Relaxed structures from a DFT study of these cases:
- Ti on Si's site with added H near the interface of Si4O5N2 on Si(001)
- Ti on Si's site near the interface of Si4O5N2 on Si(001)

They can include metastable forms and reference structures, such as a clean host or a free molecule. Learned potentials proposed many of the starting structures, and made any amorphous part.

A periodic cell (H7N22O54Si153Ti, charge +3), relaxed in r2SCAN:
237
Lattice="11.5491 0 0 0 11.5491 0 -0.5436 -0.5228 28.8671" pbc="T T T"
O 10.915 7.29 0.164
O 0.401 11.35 0.331
O 3.317 11.334 0.366
Si 9.296 3.849 0.55
Si 10.302 11.423 0.484
Si 2.198 3.554 0.639
O 5.172 6.022 0.607
Si 4.597 7.536 0.648
Si 4.965 11.271 0.612
Si 5.201 3.278 0.802
Si 9.466 7.446 0.985
Si 2.291 7.583 0.995
Si 1.851 11.354 1.127
Si 9.563 1.796 1.811
O 5.576 8.084 1.836
Si 5.488 5.231 2.042
Si 1.804 5.528 2.029
Si 9.546 9.576 1.957
Si 5.509 1.471 2.152
Si 9.387 5.519 2.224
Si 1.84 1.84 2.253
Si 5.549 9.663 2.307
Si 1.823 9.399 2.384
Si 7.606 1.721 3.269
Si 11.354 1.86 3.402
Si 7.409 5.595 3.419
Si 11.411 5.556 3.41
Si 7.631 9.658 3.402
Si 3.657 5.542 3.5
Si 11.334 9.468 3.498
Si 3.71 1.719 3.625
Si 3.684 9.561 3.74
Si 7.521 3.65 4.744
Si 7.517 7.608 4.703
Si 7.603 -0.063 4.829
Si 11.376 7.5 4.798
Si 11.376 11.448 4.784
Si 3.712 3.681 4.925
Si 11.395 3.709 4.85
Si 3.716 7.497 4.874
Si 3.659 11.437 5.059
Si 9.428 7.539 6.123
Si 9.495 -0.099 6.196
Si 1.754 3.68 6.227
Si 5.664 3.665 6.209
Si 9.45 3.699 6.156
Si 1.746 7.538 6.175
Si 5.659 7.554 6.174
Si 5.677 11.429 6.221
Si 1.674 -0.109 6.251
Si 5.663 5.623 7.538
Si 9.467 5.63 7.52
Si 1.73 9.476 7.529
Si 5.637 9.48 7.541
Si 9.48 9.481 7.5
Si 1.736 1.786 7.609
Si 5.644 1.769 7.592
Si 9.5 1.8 7.569
Si 1.758 5.626 7.563
Si 3.691 1.766 8.906
Si 7.573 1.778 8.914
Si -0.166 5.649 8.932
Si 3.71 5.629 8.891
Si 7.574 5.617 8.902
Si 3.669 9.498 8.857
Si 7.564 9.49 8.883
Si 11.378 9.49 8.908
Si -0.155 1.768 8.978
Si 3.687 3.686 10.248
Si 3.663 7.587 10.219
Si 7.601 7.56 10.216
Si -0.114 -0.176 10.342
Si 3.666 -0.155 10.256
Si 7.589 -0.14 10.266
Si -0.161 3.704 10.284
Si 7.538 3.692 10.256
Si -0.118 7.605 10.29
Si 5.634 7.61 11.488
Si 5.613 -0.074 11.556
Si 9.447 3.647 11.608
Si 1.776 3.66 11.629
Si 5.607 3.706 11.608
Si 9.493 7.606 11.622
Si 9.484 -0.162 11.677
Si 1.801 7.613 11.696
Si 1.828 11.33 11.74
Si 9.485 5.614 12.838
Si 5.543 5.718 12.83
Si 5.682 9.536 12.828
Si 1.72 5.601 12.937
Si 1.741 1.751 13.044
Si 5.573 1.786 12.994
Si 9.444 1.758 13.039
Si 9.502 9.488 13.076
Si 2.093 9.458 13.221
Si 7.511 5.788 14.036
Si -0.224 5.406 14.265
Si 3.659 5.668 14.258
Si -0.193 1.665 14.431
Si 7.477 1.74 14.374
Si 3.67 1.866 14.403
Si -0.035 9.397 14.392
Si 7.527 9.662 14.493
Ti 4.36 9.367 14.879
Si 7.305 3.878 15.281
Si -0.157 7.338 15.53
Si 7.498 7.578 15.563
Si 3.549 3.83 15.748
H 2.965 8.489 15.67
Si -0.181 -0.274 15.808
Si 3.714 0.02 15.836
Si 11.229 3.551 15.828
Si 7.606 0.016 16.068
Si 3.565 7.127 16.126
Si 9.027 3.853 16.769
Si 5.58 4.435 16.793
Si 9.45 7.083 16.793
H 1.639 1.686 17.041
Si 5.794 6.819 16.984
Si 1.713 0.19 17.061
Si 1.6 4.257 17.113
Si 1.468 6.695 17.089
Si 5.562 0.011 17.337
N 9.269 5.425 17.415
Si 9.687 -0.048 17.491
O 8.266 2.763 17.798
O 5.31 10.117 18.157
O 6.005 3.965 18.331
O 1.286 7.797 18.285
N 9.749 7.629 18.415
O 10.242 1.115 18.533
N 5.641 1.352 18.48
O 6.314 6.962 18.512
O 9.461 10.223 18.458
Si 6.874 2.618 18.65
O 1.971 3.613 18.568
Si 9.69 6.001 18.962
Si 1.833 -0.071 19.405
Si 9.377 8.932 19.435
O 11.133 5.451 19.459
O 3.388 8.653 19.509
Si 4.404 9.926 19.534
N 3.549 -0.116 19.628
Si 1.785 8.354 19.724
Si 4.524 1.306 19.844
Si 7.142 7.058 19.922
N 1.027 1.451 19.992
N 7.79 8.663 20.021
Si 10.846 1.302 20.057
Si 1.905 2.998 20.077
N 8.478 5.911 20.136
N 1.175 9.972 20.08
O 7.368 2.354 20.153
N 3.468 2.505 20.613
O 1.364 7.079 20.718
O 7.535 -0.295 20.793
Si 0.435 5.686 20.838
O 10.368 9 20.766
O 5.402 9.684 20.776
O 10.566 -0.036 20.909
O 10.124 2.489 20.895
H 6.119 6.826 20.939
O 1.302 4.272 20.978
Si 7.001 9.749 21.071
Si -0.122 10.179 21.204
Si 7.035 1.185 21.264
N 5.355 1.14 21.386
Si 9.003 5.636 21.751
N 10.738 5.858 22.037
H 2.895 0.507 22.124
Si 3.869 1.601 22.12
O 8.607 4.148 22.237
Si 9.245 2.667 22.275
O 7.999 1.636 22.477
O 8.086 6.703 22.553
O 7.297 9.279 22.604
O 0.523 10.372 22.685
Si 7.219 7.823 23.322
O 5.633 7.433 23.369
O 10.187 2.454 23.558
O 3.934 2.052 23.683
Si 10.957 6.16 23.726
H 1.23 4.7 23.758
O 10.799 7.745 24.074
Si 1.003 10.891 24.176
H 7.064 4.384 24.334
N 0.86 5.462 24.313
O 3.22 8.107 24.346
O 2.515 -0.079 24.389
O 9.639 5.533 24.458
O 0.059 0.561 24.637
Si 4.698 7.522 24.687
Si 3.572 1.031 24.937
Si 10.491 1.677 24.938
N 7.832 7.753 24.922
N 0.872 9.488 25.141
N 7.1 4.956 25.167
Si 8.378 6.087 25.314
Si 10.901 8.757 25.343
O 4.913 0.271 25.436
O 4.587 6.039 25.379
O 9.786 9.92 25.424
O 9.208 0.937 25.599
Si 2.191 8.51 25.554
N 5.377 8.629 25.823
O 11.008 2.795 25.975
Si 1.349 5.556 25.964
Si 7.06 8.837 26.035
N 7.277 10.558 26.029
O 3.022 1.935 26.165
Si 5.724 5.156 26.158
O 1.809 7.082 26.227
Si 8.905 11.027 26.226
O 2.471 4.47 26.405
Si 5.943 -0.074 26.65
O 10.871 7.923 26.727
O 2.951 9.382 26.678
N 5.092 3.678 26.79
N 8.864 6.153 26.944
Si 3.401 3.288 27.001
N 0.006 5.262 27.016
Si 4.454 9.109 27.168
O 6.505 1.302 27.306
Si -0.396 3.624 27.338
O 6.282 6.035 27.421
Si 10.454 6.515 27.419
O 7.45 8.387 27.558
O 9.242 11.024 27.827
Si 6.083 2.76 27.904
Si 7.617 6.798 27.935
N 5.104 10.548 27.888
O 0.712 2.832 28.208
O 4.39 7.907 28.235
O 9.889 3.595 28.318
O 7.42 3.463 28.487
H 1.213 7.313 28.516
N 3.192 2.988 28.736

A periodic cell (H7N22O54Si153Ti, charge +2, net moment 1 μB), relaxed in r2SCAN:
237
Lattice="11.5491 0 0 0 11.5491 0 -0.5436 -0.5228 28.8671" pbc="T T T"
O 10.911 7.298 0.171
O 3.3 11.333 0.333
O 0.39 11.353 0.309
Si 10.294 11.423 0.489
Si 2.195 3.554 0.64
Si 9.293 3.849 0.565
O 5.142 6.025 0.591
Si 4.568 7.537 0.647
Si 4.945 11.259 0.614
Si 5.199 3.281 0.816
Si 9.462 7.45 0.998
Si 2.265 7.592 1.002
Si 1.84 11.356 1.118
Si 9.55 1.794 1.807
O 5.541 8.074 1.843
Si 5.464 5.237 2.031
Si 1.782 5.528 2.012
Si 9.538 9.584 1.952
Si 5.483 1.46 2.136
Si 1.826 1.835 2.236
Si 9.366 5.521 2.227
Si 5.524 9.664 2.286
Si 1.807 9.419 2.376
Si 7.577 1.726 3.257
Si 11.338 1.867 3.403
Si 7.378 5.613 3.409
Si 11.391 5.564 3.414
Si 7.607 9.662 3.383
Si 3.635 5.56 3.493
Si 11.322 9.469 3.501
Si 3.69 1.728 3.622
Si 3.674 9.573 3.734
Si 7.48 3.658 4.723
Si 7.483 7.618 4.692
Si 7.569 -0.058 4.811
Si 11.344 7.506 4.798
Si 11.349 11.456 4.777
Si 3.683 3.692 4.907
Si 11.362 3.715 4.854
Si 3.685 7.513 4.862
Si 3.629 11.452 5.048
Si 9.393 3.715 6.146
Si 9.39 7.544 6.119
Si 1.65 -0.101 6.244
Si 5.646 -0.111 6.212
Si 9.459 -0.092 6.185
Si 1.73 3.692 6.224
Si 5.629 3.682 6.203
Si 1.72 7.543 6.171
Si 5.627 7.564 6.17
Si 5.629 5.636 7.539
Si 9.403 5.643 7.525
Si 1.694 9.483 7.518
Si 5.599 9.489 7.534
Si 9.429 9.488 7.492
Si 1.706 1.795 7.601
Si 5.607 1.78 7.581
Si 9.438 1.811 7.556
Si 1.73 5.637 7.563
Si 3.661 1.776 8.906
Si 7.518 1.792 8.926
Si 11.343 1.803 8.941
Si 3.681 5.645 8.903
Si 7.513 5.641 8.935
Si 11.336 5.639 8.906
Si 3.631 9.509 8.852
Si 7.516 9.502 8.893
Si 11.337 9.496 8.884
Si -0.193 7.593 10.243
Si 3.629 7.612 10.235
Si 3.631 -0.151 10.254
Si -0.194 -0.143 10.277
Si 7.515 -0.14 10.285
Si -0.183 3.713 10.286
Si 3.673 3.695 10.253
Si 7.511 3.703 10.276
Si 7.514 7.599 10.263
Si 5.537 -0.094 11.625
Si 1.764 3.676 11.629
Si 5.583 3.718 11.626
Si 9.433 3.658 11.612
Si 1.713 7.579 11.64
Si 9.446 7.597 11.607
Si 5.542 7.68 11.601
Si 1.732 -0.146 11.657
Si 9.439 -0.127 11.652
Si 9.472 5.621 12.85
Si 5.536 5.726 12.856
Si 1.752 1.766 13.043
Si 5.56 1.794 13.017
Si 9.441 1.768 13.046
Si 1.745 5.61 12.951
Si 1.847 9.495 13.027
Si 9.368 9.505 13.011
Si 5.714 9.588 12.992
Si 7.51 5.779 14.055
Si -0.21 5.42 14.246
Si 3.68 5.687 14.301
Si -0.224 9.397 14.326
Si -0.175 1.7 14.419
Si 7.485 1.724 14.372
Si 3.666 1.818 14.439
Si 7.518 9.638 14.547
Si 7.33 3.85 15.284
Si -0.144 7.357 15.514
Ti 2.132 9.495 15.537
Si 7.522 7.548 15.604
H 3.898 8.783 15.621
Si 3.803 -0.162 15.711
Si 3.612 3.817 15.746
Si -0.196 -0.265 15.782
Si -0.287 3.589 15.836
Si 7.627 0 16.061
Si 3.762 7.284 16.064
Si 9.058 3.855 16.76
Si 5.638 4.402 16.814
Si 9.477 7.087 16.809
H 1.787 1.564 16.86
Si 5.847 6.732 17.019
Si 1.637 6.842 16.992
Si 1.76 0.081 17.066
Si 1.676 4.312 17.068
Si 5.572 -0.051 17.312
N 9.29 5.426 17.419
Si 9.688 -0.061 17.503
O 8.31 2.742 17.779
O 1.336 7.917 18.214
O 5.352 10.092 18.192
N 5.661 1.319 18.439
O 6.046 3.917 18.358
N 9.784 7.622 18.435
O 10.262 1.104 18.528
O 1.979 3.652 18.538
O 9.472 10.212 18.471
Si 6.915 2.568 18.623
O 6.317 6.924 18.562
Si 9.71 5.989 18.968
Si 1.851 -0.063 19.424
O 11.15 5.427 19.455
O 3.408 8.659 19.536
Si 9.389 8.921 19.452
N 3.568 -0.116 19.613
Si 4.434 9.923 19.55
Si 1.802 8.38 19.707
Si 4.554 1.307 19.809
Si 7.16 7.032 19.949
Si 10.867 1.314 20.047
N 1.051 1.47 19.963
Si 1.936 3.02 20.044
N 7.805 8.643 20.038
O 7.425 2.29 20.118
N 8.505 5.897 20.147
N 1.19 9.987 20.094
N 3.496 2.51 20.576
O 1.365 7.083 20.653
O 7.562 -0.323 20.81
Si 0.451 5.683 20.826
O 10.381 9.013 20.781
O 5.414 9.682 20.806
O 10.592 -0.018 20.907
O 10.152 2.499 20.89
O 1.341 4.283 20.964
H 6.152 6.808 20.982
Si 7.017 9.727 21.089
Si -0.111 10.192 21.217
Si 7.063 1.163 21.254
N 5.38 1.145 21.355
Si 9.03 5.629 21.762
N 10.766 5.857 22.038
H 2.913 0.514 22.093
Si 3.894 1.604 22.092
O 8.631 4.141 22.242
Si 9.267 2.66 22.274
O 8.018 1.631 22.467
O 8.111 6.697 22.559
O 7.314 9.264 22.62
O 0.527 10.391 22.695
Si 7.233 7.807 23.335
O 5.646 7.418 23.373
O 10.21 2.435 23.553
O 3.958 2.047 23.655
Si 10.974 6.16 23.733
H 1.229 4.683 23.777
O 10.814 7.745 24.073
Si 1.013 10.899 24.191
H 7.081 4.367 24.346
N 0.873 5.46 24.32
O 3.229 8.093 24.339
O 2.526 -0.068 24.371
O 9.65 5.533 24.456
O 0.073 0.566 24.668
Si 4.708 7.509 24.691
Si 3.588 1.039 24.925
N 7.843 7.743 24.932
Si 10.493 1.676 24.95
N 0.882 9.487 25.138
N 7.112 4.949 25.171
Si 8.389 6.078 25.326
Si 10.908 8.758 25.347
O 4.923 0.274 25.426
O 4.598 6.025 25.375
O 9.792 9.921 25.423
Si 2.202 8.506 25.548
O 9.204 0.929 25.587
N 5.383 8.618 25.823
O 10.98 2.808 25.981
Si 1.356 5.555 25.977
Si 7.064 8.83 26.041
N 7.276 10.552 26.024
O 3.029 1.95 26.139
Si 5.733 5.144 26.165
O 1.814 7.083 26.225
Si 8.902 11.022 26.23
O 2.481 4.473 26.406
Si 5.941 -0.079 26.655
O 10.876 7.92 26.725
O 2.963 9.388 26.659
N 5.099 3.67 26.792
Si 3.405 3.287 27.011
N 0.011 5.264 27.022
N 8.873 6.148 26.952
Si 4.458 9.105 27.17
O 6.502 1.297 27.307
Si -0.396 3.627 27.353
O 6.29 6.033 27.419
Si 10.46 6.516 27.432
O 7.457 8.382 27.559
O 9.232 11.025 27.825
Si 6.086 2.754 27.918
Si 7.623 6.793 27.946
N 5.102 10.543 27.884
O 0.725 2.825 28.189
O 4.378 7.897 28.226
O 9.904 3.609 28.349
O 7.435 3.456 28.469
H 1.197 7.326 28.519
N 3.192 2.983 28.731

A periodic cell (H7N22O54Si153Ti, charge -1, net moment 2 μB), relaxed in r2SCAN:
237
Lattice="11.5491 0 0 0 11.5491 0 -0.5436 -0.5228 28.8671" pbc="T T T"
O 10.912 7.297 0.165
O 0.394 11.347 0.284
O 3.301 11.319 0.304
Si 10.3 11.416 0.491
Si 2.197 3.558 0.649
Si 9.299 3.842 0.566
O 5.14 6.023 0.578
Si 4.566 7.535 0.642
Si 4.942 11.25 0.617
Si 5.2 3.282 0.825
Si 9.466 7.449 1.005
Si 2.268 7.591 1.005
Si 1.845 11.349 1.105
Si 9.558 1.785 1.799
O 5.553 8.073 1.822
Si 5.467 5.239 2.026
Si 1.788 5.527 2.008
Si 9.547 9.582 1.955
Si 5.48 1.45 2.124
Si 1.836 1.822 2.217
Si 9.373 5.514 2.222
Si 5.528 9.662 2.278
Si 1.814 9.425 2.369
Si 7.577 1.714 3.245
Si 11.352 1.853 3.393
Si 7.38 5.607 3.402
Si 11.401 5.559 3.413
Si 7.609 9.653 3.381
Si 3.643 5.558 3.493
Si 11.335 9.456 3.504
Si 3.691 1.719 3.62
Si 3.683 9.564 3.731
Si 7.48 3.645 4.705
Si 7.489 7.609 4.693
Si 7.573 -0.065 4.808
Si 11.377 3.698 4.833
Si 11.349 7.497 4.799
Si 11.358 11.449 4.773
Si 3.69 3.683 4.9
Si 3.691 7.51 4.864
Si 3.634 11.446 5.044
Si 9.403 3.695 6.111
Si 9.398 7.531 6.118
Si 1.659 -0.114 6.248
Si 9.469 -0.102 6.177
Si 1.737 3.678 6.22
Si 5.636 3.668 6.197
Si 1.727 7.531 6.176
Si 5.632 7.554 6.175
Si 5.65 11.427 6.215
Si 9.441 1.812 7.536
Si 5.64 5.619 7.537
Si 9.405 5.606 7.491
Si 1.699 9.472 7.526
Si 5.608 9.48 7.543
Si 9.433 9.481 7.489
Si 1.713 1.785 7.605
Si 5.616 1.772 7.585
Si 1.734 5.621 7.562
Si 3.67 1.757 8.916
Si 7.537 1.774 8.922
Si 11.338 1.794 8.932
Si 3.688 5.631 8.901
Si 7.54 5.614 8.913
Si 11.324 5.611 8.882
Si 3.639 9.495 8.862
Si 7.533 9.491 8.895
Si 11.339 9.485 8.885
Si 3.65 7.589 10.237
Si 7.538 7.56 10.234
Si 11.333 7.557 10.214
Si 3.648 -0.165 10.273
Si 7.52 -0.142 10.29
Si 11.347 -0.142 10.274
Si -0.185 3.7 10.286
Si 3.676 3.683 10.259
Si 7.51 3.689 10.272
Si 1.723 -0.16 11.64
Si 5.573 -0.144 11.63
Si 9.428 3.644 11.615
Si 1.762 3.664 11.641
Si 5.585 3.703 11.638
Si 1.689 7.549 11.578
Si 9.449 7.602 11.617
Si 5.606 7.67 11.555
Si 9.442 -0.17 11.67
Si 9.466 5.615 12.847
Si 5.531 5.735 12.842
Si 1.73 5.616 12.947
Si 9.436 1.747 13.041
Si 5.546 1.765 13.011
Si 1.729 9.448 12.951
Si 5.654 9.527 13.023
Si 1.745 1.748 13.052
Si 9.435 9.484 13.09
Si 7.501 5.775 14.058
Si -0.225 5.431 14.256
Si 3.671 5.775 14.295
Si -0.192 1.682 14.429
Si 7.473 1.712 14.367
Si -0.143 9.406 14.369
Si 3.664 1.857 14.45
Si 7.532 9.629 14.499
Ti 3.676 9.35 14.567
Si 7.328 3.838 15.285
Si -0.127 7.359 15.533
Si 7.505 7.558 15.598
Si 3.582 3.878 15.719
Si -0.164 -0.264 15.809
Si 3.746 -0.021 15.85
Si -0.284 3.58 15.828
Si 7.606 -0.015 16.057
Si 3.704 7.323 16.158
H 3.628 8.919 16.358
Si 9.06 3.85 16.761
Si 5.628 4.41 16.797
Si 9.473 7.081 16.773
Si 1.749 0.241 17.035
Si 5.821 6.736 17.008
Si 1.592 6.79 17.029
H 1.542 1.724 17.091
Si 1.654 4.329 17.084
Si 5.558 0.004 17.326
N 9.291 5.422 17.423
Si 9.686 -0.047 17.463
O 8.31 2.767 17.822
O 5.366 10.138 18.226
O 1.295 7.818 18.291
O 6.03 3.936 18.359
N 9.759 7.631 18.419
O 10.251 1.108 18.534
N 5.683 1.34 18.503
O 9.469 10.237 18.469
O 1.986 3.678 18.567
O 6.325 6.915 18.558
Si 6.91 2.602 18.65
Si 9.71 6.005 18.953
Si 1.847 -0.047 19.367
Si 9.387 8.937 19.424
O 11.148 5.457 19.474
O 3.404 8.671 19.547
Si 4.426 9.944 19.554
N 3.56 -0.102 19.655
Si 1.797 8.376 19.715
Si 4.55 1.315 19.831
Si 7.165 7.048 19.927
Si 10.866 1.319 20.037
N 1.043 1.485 19.99
N 7.805 8.661 20.035
Si 1.925 3.028 20.053
N 8.51 5.914 20.149
N 1.188 9.995 20.076
O 7.407 2.347 20.166
N 3.487 2.525 20.603
O 1.373 7.104 20.73
O 7.549 -0.301 20.826
Si 0.459 5.704 20.834
O 10.375 9.022 20.768
O 5.405 9.687 20.821
O 10.591 -0.006 20.921
O 10.142 2.501 20.893
O 1.335 4.296 20.991
H 6.174 6.829 20.981
Si 7.009 9.742 21.077
Si -0.108 10.199 21.187
Si 7.047 1.187 21.266
N 5.369 1.157 21.395
Si 9.031 5.634 21.75
N 10.761 5.858 22.048
H 2.896 0.528 22.12
Si 3.875 1.617 22.101
Si 9.26 2.663 22.267
O 8.633 4.149 22.254
O 8.011 1.638 22.486
O 8.118 6.687 22.581
O 7.313 9.267 22.615
O 0.525 10.382 22.685
Si 7.236 7.811 23.323
O 5.649 7.415 23.373
O 10.202 2.441 23.555
O 3.935 2.064 23.673
H 1.289 4.753 23.734
Si 10.968 6.158 23.73
O 10.801 7.744 24.075
Si 1.008 10.893 24.171
H 7.086 4.377 24.34
N 0.871 5.463 24.321
O 3.229 8.085 24.336
O 2.518 -0.07 24.384
O 9.66 5.531 24.48
O 0.066 0.559 24.658
Si 4.711 7.508 24.688
Si 3.579 1.043 24.928
Si 10.492 1.674 24.942
N 7.839 7.749 24.928
N 0.88 9.483 25.129
N 7.114 4.952 25.171
Si 8.389 6.086 25.324
Si 10.907 8.757 25.343
O 4.917 0.276 25.423
O 4.602 6.024 25.375
O 9.791 9.921 25.424
Si 2.2 8.503 25.542
O 9.206 0.928 25.59
N 5.38 8.62 25.817
O 10.989 2.799 25.979
Si 1.356 5.553 25.974
Si 7.06 8.833 26.036
N 7.273 10.555 26.018
O 3.027 1.946 26.153
Si 5.736 5.142 26.167
O 1.818 7.082 26.225
Si 8.9 11.022 26.232
O 2.484 4.473 26.399
O 2.964 9.39 26.645
Si 5.935 -0.079 26.653
O 10.88 7.92 26.722
N 5.1 3.67 26.791
Si 3.406 3.288 27.02
N 0.009 5.263 27.012
N 8.87 6.158 26.95
Si 4.455 9.104 27.168
O 6.496 1.298 27.301
Si -0.393 3.623 27.35
O 6.295 6.035 27.415
Si 10.46 6.516 27.429
O 7.451 8.385 27.555
O 9.226 11.016 27.823
Si 6.083 2.752 27.927
N 5.103 10.538 27.877
Si 7.625 6.798 27.952
O 0.732 2.833 28.187
O 4.369 7.886 28.207
O 9.9 3.606 28.331
O 7.44 3.449 28.461
H 1.205 7.319 28.519
N 3.195 2.989 28.731

A periodic cell (H7N22O54Si153Ti, net moment 1 μB), relaxed in r2SCAN:
237
Lattice="11.5491 0 0 0 11.5491 0 -0.5436 -0.5228 28.8671" pbc="T T T"
O 10.916 7.3 0.168
O 3.303 11.331 0.313
O 0.395 11.358 0.292
Si 10.3 11.422 0.492
Si 2.198 3.561 0.648
Si 9.298 3.848 0.566
O 5.138 6.03 0.581
Si 4.566 7.542 0.645
Si 4.945 11.256 0.616
Si 5.2 3.285 0.823
Si 9.469 7.455 1.004
Si 2.267 7.6 1.003
Si 1.846 11.358 1.11
Si 9.558 1.794 1.803
O 5.544 8.075 1.836
Si 5.465 5.244 2.025
Si 1.788 5.535 2.005
Si 9.549 9.588 1.954
Si 5.483 1.458 2.129
Si 1.836 1.832 2.223
Si 9.373 5.522 2.222
Si 5.528 9.669 2.278
Si 1.814 9.432 2.37
Si 7.579 1.729 3.252
Si 11.351 1.866 3.398
Si 7.379 5.619 3.4
Si 11.402 5.57 3.411
Si 7.61 9.663 3.38
Si 3.641 5.57 3.491
Si 11.335 9.467 3.505
Si 3.693 1.731 3.622
Si 3.683 9.576 3.732
Si 7.482 3.664 4.712
Si 7.488 7.62 4.691
Si 7.574 -0.055 4.809
Si 11.377 3.715 4.838
Si 11.349 7.508 4.799
Si 11.357 11.46 4.774
Si 3.689 3.697 4.9
Si 3.69 7.521 4.862
Si 3.634 -0.091 5.045
Si 9.405 3.723 6.121
Si 9.398 7.544 6.118
Si 1.658 -0.099 6.246
Si 5.65 -0.108 6.213
Si 9.469 -0.088 6.181
Si 1.737 3.697 6.222
Si 5.633 3.687 6.199
Si 1.727 7.544 6.175
Si 5.632 7.567 6.172
Si 9.435 1.833 7.532
Si 5.641 5.638 7.539
Si 9.415 5.636 7.513
Si 1.698 9.486 7.521
Si 5.609 9.493 7.538
Si 9.431 9.49 7.488
Si 1.711 1.8 7.601
Si 5.614 1.787 7.58
Si 1.739 5.64 7.568
Si 3.668 1.779 8.91
Si 7.531 1.795 8.92
Si 11.332 1.831 8.921
Si 3.691 5.647 8.907
Si 7.536 5.629 8.921
Si 11.343 5.645 8.909
Si 3.639 9.511 8.855
Si 7.53 9.502 8.895
Si 11.34 9.5 8.881
Si 11.307 -0.115 10.24
Si 3.668 7.614 10.24
Si 7.544 7.575 10.242
Si 3.644 -0.148 10.26
Si 7.517 -0.127 10.28
Si -0.183 3.724 10.296
Si 3.679 3.698 10.263
Si 7.508 3.702 10.278
Si -0.19 7.602 10.254
Si 1.687 -0.068 11.579
Si 5.567 -0.106 11.618
Si 1.768 3.7 11.644
Si 5.584 3.715 11.644
Si 9.427 3.652 11.616
Si 1.746 7.571 11.63
Si 9.453 7.602 11.623
Si 5.609 7.664 11.574
Si 9.429 -0.152 11.671
Si 9.468 5.616 12.851
Si 5.519 5.732 12.871
Si 1.585 9.575 12.934
Si 5.55 1.778 13.021
Si 9.434 1.759 13.046
Si 1.753 5.627 12.989
Si 5.724 9.561 12.998
Si 1.739 1.785 13.056
Si 9.408 9.487 13.072
Si 7.504 5.77 14.06
H 2.451 10.42 14.06
Si -0.225 5.431 14.26
Si -0.196 1.694 14.431
Si 7.477 1.711 14.376
Si 3.681 5.757 14.365
Ti 3.696 9.23 14.437
Si -0.224 9.409 14.419
Si 3.666 1.815 14.454
Si 7.547 9.619 14.533
Si 7.329 3.837 15.29
Si -0.124 7.346 15.548
Si 7.51 7.536 15.614
Si -0.179 -0.241 15.821
Si 3.757 -0.138 15.794
Si -0.278 3.585 15.837
Si 3.595 3.83 15.75
Si 7.613 -0.019 16.067
Si 3.724 7.418 16.148
Si 9.061 3.841 16.762
Si 5.633 4.393 16.813
Si 9.477 7.069 16.791
Si 1.77 0.167 17.023
Si 5.809 6.722 17.01
Si 1.63 6.806 17.014
H 1.683 1.664 17.052
Si 1.667 4.328 17.09
Si 5.563 -0.045 17.32
N 9.291 5.409 17.429
Si 9.679 -0.053 17.483
O 8.307 2.74 17.796
O 5.37 10.101 18.224
O 1.303 7.798 18.29
O 6.04 3.915 18.366
N 9.767 7.615 18.429
O 10.243 1.101 18.541
N 5.665 1.317 18.467
O 9.472 10.216 18.466
Si 6.911 2.569 18.634
O 1.979 3.663 18.565
O 6.316 6.911 18.555
Si 9.711 5.988 18.965
Si 1.848 -0.076 19.369
Si 9.387 8.921 19.434
O 11.147 5.433 19.476
N 3.562 -0.126 19.635
O 3.404 8.646 19.551
Si 4.427 9.916 19.555
Si 1.798 8.352 19.72
Si 4.547 1.294 19.818
Si 7.16 7.032 19.93
Si 10.867 1.304 20.045
N 1.045 1.459 19.97
N 7.804 8.643 20.034
O 7.419 2.301 20.138
Si 1.924 3.007 20.051
N 1.187 9.974 20.077
N 8.505 5.897 20.151
N 3.487 2.501 20.591
O 1.371 7.08 20.728
O 7.554 -0.325 20.819
Si 0.455 5.68 20.84
O 10.374 9.009 20.775
O 5.406 9.67 20.821
O 10.591 -0.023 20.918
O 10.15 2.489 20.898
O 1.33 4.269 20.989
H 6.165 6.812 20.979
Si 7.01 9.722 21.081
Si -0.107 10.184 21.195
Si 7.054 1.162 21.258
N 5.374 1.14 21.373
Si 9.026 5.621 21.756
N 10.758 5.844 22.05
H 2.909 0.504 22.111
Si 3.883 1.597 22.094
O 8.625 4.134 22.249
Si 9.261 2.652 22.271
O 8.014 1.623 22.476
O 8.112 6.678 22.579
O 7.315 9.255 22.617
O 0.531 10.376 22.686
Si 7.234 7.801 23.33
O 5.647 7.41 23.375
O 10.199 2.436 23.559
O 3.943 2.05 23.661
Si 10.967 6.153 23.734
H 1.264 4.721 23.752
O 10.804 7.74 24.076
Si 1.011 10.891 24.175
H 7.079 4.376 24.344
N 0.87 5.459 24.322
O 3.23 8.088 24.338
O 2.521 -0.073 24.382
O 9.655 5.527 24.478
O 0.068 0.557 24.655
Si 4.709 7.508 24.691
Si 3.583 1.039 24.926
Si 10.495 1.672 24.947
N 7.84 7.744 24.931
N 0.88 9.482 25.132
N 7.112 4.95 25.175
Si 8.388 6.081 25.329
Si 10.907 8.754 25.344
O 4.922 0.275 25.423
O 4.599 6.026 25.381
O 9.792 9.918 25.426
Si 2.201 8.503 25.545
O 9.209 0.927 25.596
N 5.381 8.621 25.82
O 10.994 2.798 25.98
Si 1.356 5.552 25.975
Si 7.062 8.832 26.037
N 7.276 10.554 26.02
O 3.03 1.948 26.145
Si 5.734 5.144 26.171
O 1.816 7.081 26.226
Si 8.903 11.02 26.235
O 2.482 4.471 26.402
Si 5.939 -0.077 26.653
O 10.879 7.918 26.724
O 2.963 9.387 26.651
N 5.1 3.67 26.794
Si 3.406 3.287 27.017
N 0.01 5.262 27.018
N 8.871 6.154 26.955
Si 4.457 9.108 27.169
O 6.5 1.3 27.303
Si -0.392 3.623 27.352
O 6.293 6.036 27.421
Si 10.46 6.515 27.432
O 7.453 8.386 27.557
O 9.227 11.017 27.828
Si 6.084 2.754 27.926
N 5.104 10.544 27.879
Si 7.624 6.799 27.953
O 0.728 2.83 28.193
O 4.378 7.895 28.216
O 9.899 3.604 28.332
O 7.437 3.454 28.468
H 1.204 7.331 28.518
N 3.194 2.988 28.731
